First-principles data

According to PET-OMAD-S (machine-learned potential), ordered Cd$_{0.2}$Zn$_{0.8}$Te (I-4m2, tetragonal) has an atomic volume of 29.2 Å³/atom.